{"formula": "regular Si-Si bond with an added Cl atom near the SiO2/Si0.75Ge0.25(001) interface, Si0.75Ge0.25 strained to Si", "case": "1.6 Å into the Si0.75Ge0.25 from interface 1", "xc": "TASK", "remark": "one site in one model; the passivant doesn't stay bonded at the defect; the defect moves or rebonds away from this site; its depth differs with its charge; the same calculation in HSE06 missed its lab check", "Fermi level position above the Si0.75Ge0.25 VBM where the stable charge state changes between 0 and -1 [eV]": 0.39}
{"formula": "a Si vacancy near the interface of pseudomorphic Si on Si0.75Ge0.25(001)", "case": "7.4 Å into the Si from interface 1, at a site bonded to 4 Si", "xc": "HISS", "remark": "one site in one model; one charge is only metastable; the same calculation in HSE06 missed its lab check", "Fermi level position above the Si0.75Ge0.25 VBM where the stable charge state changes between +2 and +1 [eV]": -0.08, "Fermi level position above the Si0.75Ge0.25 VBM where the stable charge state changes between -1 and -2 [eV]": 1.11}
{"formula": "V_O–2H complex near the interface of the HfO2/SiO2 stack with Si0.75Ge0.25(001) strained to Si", "case": "1.3 Å into the amorphous SiO2 from interface 1, the upper (001) face of Si0.75Ge0.25 against SiO2", "xc": "HISS", "remark": "one site in one model; one charge is only metastable; the same calculation in HSE06 missed its lab check", "Fermi level position above the Si0.75Ge0.25 VBM where the stable charge state changes between +2 and 0 [eV]": -1.11}